{"compound": "Ba4Sc3UO12 (barium scandium uranium oxide)", "space_group": "Im-3m, No. 229", "method": "DFT-HSE06", "calculated Eg [eV]": 0.35}
{"compound": "intermetallic Sc6RhAu5", "space_group": "Cmmm, No. 65", "method": "DFT-r2SCAN", "AU": 0.21}
{"compound": "intermetallic VFeCoZn", "space_group": "F-43m, No. 216", "method": "DFT-r2SCAN", "AFM ordering temperature (TN) [K]": 508, "mean-field transition temperature TMF [K]": 703, "Curie–Weiss temperature [K]": 19, "energy span of the magnon dispersion [meV]": 672, "maximum spin-wave velocity [km s⁻¹]": 76}
{"compound": "CsHoS2", "space_group": "R-3m", "system": "holes", "method": "r2SCAN + spin-orbit coupling", "peak thermoelectric power factor per relaxation time at 300 K for a thermopower magnitude of 100 μV/K or more [×10¹⁰ W/(m K² s)]": 7.6}
{"compound": "Cs3(B12H12)Cl", "space_group": "R-3m", "system": "at 300 K", "method": "DFT-r2SCAN", "a-axis lattice thermal conductivity [W/(m K)]": 0.49, "lattice thermal conductivity along the b axis [W/(m K)]": 0.49, "lattice thermal conductivity along the c axis [W/(m K)]": 0.51}
{"compound": "intermetallic CsGa7", "space_group": "R-3m, No. 166", "method": "r2SCAN + spin-orbit coupling", "remark": "The undoped crystal's own electrons and holes change the coefficient by 10 μV/K or more up to 10²⁰ per cm³ at 300 K, up to 10²⁰ at 600 K and up to 10²⁰ at 900 K, and the second set's often at heavier doping and lower temperature too. Those values, of which some even have their sign reversed, hang on the overlap, and on giving electrons and holes the same relaxation time. r2SCAN can close a real gap. HSE06 gives these bands no gap", "undoped electrical conductivity over relaxation time along the c axis at 300 K [×10¹⁸ per Ω m s]": 18, "undoped electrical conductivity over relaxation time along the c axis at 600 K [×10¹⁸ per Ω m s]": 16, "undoped electrical conductivity over relaxation time along the c axis at 900 K [×10¹⁸ per Ω m s]": 14}
{"compound": "La2FeAl4Ge2 (lanthanum iron aluminum germanide)", "space_group": "I4/mmm, No. 139", "method": "r2SCAN + spin-orbit coupling", "magnetocrystalline anisotropy constant [MJ/m³]": -0.11, "magnetic anisotropy energy (MAE) [meV per magnetic atom]": -0.13}
{"compound": "NaBa4Bi3O12", "space_group": "Im-3m", "system": "holes", "method": "HSE06 + spin-orbit coupling", "Seebeck coefficient S at T = 900 K and doping concentration 1e+18 cm⁻³ [μV/K]": 872, "Seebeck coefficient S at T = 900 K and doping concentration 1e+19 cm⁻³ [μV/K]": 674, "Seebeck coefficient S at T = 900 K and doping concentration 1e+20 cm⁻³ [μV/K]": 475, "Seebeck coefficient S at T = 900 K and doping concentration 1e+21 cm⁻³ [μV/K]": 276}
{"compound": "LiBaPuS3 (lithium barium plutonium sulfide)", "space_group": "P21/m, No. 11", "method": "r2SCAN+rVV10 shifted to the HSE06 gap", "refractive index at 589 nm in a direction 34° from the a axis": 2.35, "n at 589 nm along the indicatrix axis 48° from the crystallographic c axis": 2.69, "b-axis refractive index at 589 nm": 2.84}
{"compound": "Fr2Rb2CdSb2 (francium rubidium cadmium antimonide)", "space_group": "R-3m, No. 166", "method": "r2SCAN+rVV10 shifted to the HSE06 gap", "α_direct at λ = 589 nm [per μm]": 6.3, "ideal solar conversion efficiency of a 0.5 micron thick PV cell without phonon-assisted absorption [%]": 14.6}
{"compound": "ScHfPt2", "space_group": "Cmcm", "method": "DFT-r2SCAN", "hafnium electric field gradient (EFG) asymmetry parameter": 0.69}
{"compound": "intermetallic Ti3Cu2Au2", "space_group": "I4/mmm, No. 139", "method": "DFT-r2SCAN", "electric field gradient Vzz at Au [×10²¹ V/m²]": -16.9, "gold electric field gradient (EFG) asymmetry parameter": 0.00}
{"compound": "SrYAgTe2S", "space_group": "Cmcm, No. 63", "method": "HSE06 + spin-orbit coupling", "thermopower S (undoped, a direction, 600 K) [μV/K]": 24, "thermoelectric power of the undoped crystal parallel to the b axis at 600 K [μV/K]": 234, "intrinsic Seebeck coefficient along the c axis at 600 K [μV/K]": -747}
{"compound": "intermetallic MnCu4Al", "space_group": "Cmmm, No. 65", "method": "r2SCAN + spin-orbit coupling", "magnetocrystalline anisotropy constant [MJ/m³]": 0.082, "magnetic anisotropy energy (MAE) [meV per magnetic atom]": 0.038}
{"compound": "Cr3FeP4 (chromium iron phosphide)", "space_group": "Pm, No. 6", "method": "r2SCAN + spin-orbit coupling", "magnetocrystalline anisotropy constant [MJ/m³]": 0.31, "magnetic anisotropy energy (MAE) [meV per magnetic atom]": 0.067, "magnetic anisotropy field HK [T]": 2.9, "hardness parameter κ": 2.34, "upper bound on (BH)_max [kJ/m³]": 14}
{"compound": "Ba2Hf3O8 (barium hafnium oxide)", "space_group": "C2/m, No. 12", "system": "substitutional La on the Ba site (La_Ba), in the growth that favours it most", "method": "r2SCAN with HSE06 band edges", "remark": "further charges may be stable", "defect formation enthalpy with the Fermi energy at midgap [eV]": -1.60}